Simulation summary

## SrIr2Si2 [No. 129], (100) surface plane, 8.3 Å film
r2SCAN results
work function: 3.71 eV

## ScNiAl2 [No. 63], (001) surface plane, 10.0 Å film
PBEsol results
work function: 4.02 eV

## NbAu4 [No. 87], (110) surface plane, 13.5 Å film
PBEsol results
work function: 5.20 eV

## CuSn2 [No. 62], (100) surface plane, 10.7 Å film
SG4 results
work function: 4.22 eV

## TiVMo2N4 [No. 156], (11-20) surface plane, 7.0 Å film
r2SCAN results
work function: 3.78 eV

## MnP-type nickel monosilicide [No. 62], (001) surface plane, 13.8 Å film
r2SCAN results
work function: 4.53 eV
measured: NiSi (Pnma): work function = 4.82 eV

## FeRhSe2 [No. 115], ultrathin sheet, 3 layers
HSE06+D3(BJ) results
work function: 4.18 eV

## NbNi3, (001) film, about 14 Å thick
SOGGA results
work function: 4.24 eV